We ran DFT (PBEsol) on HfRh5 in Cmmm (+3% biaxial strain in the (100) plane) and found that its volume is 14.9 A^3/atom. We ran DFT (PBEsol) on rhombohedral ordered GeS0.2Se0.4Te0.4 in No. 166 (at 4 GPa) and found that its volume is 21.4 A^3/atom. We ran DFT (PBEsol) on tetragonal Al3Ni2Co3Ti2 in No. 99 (+4.5% uniaxial strain along [100]) and found that its volume is 12.1 A^3/atom. When Ga4NP2As in Pmm2 is calculated with r2SCAN+SOC, the volume is 18.3 A^3/atom. We ran HSE06 hybrid DFT on ZrTe3Se in Ama2 and found that its volume is 30.1 A^3/atom. We ran HSE06 hybrid DFT on MgP4O8 in P-1 and found that its volume is 13.3 A^3/atom. We ran r2SCAN meta-GGA on triclinic ordered Sr0.25Ca1.75Ni in No. 1 and found that its volume is 29.9 A^3/atom. When tetragonal Ga4CuIr3La2 in No. 115 is calculated with HSEsol, the volume is 18.4 A^3/atom.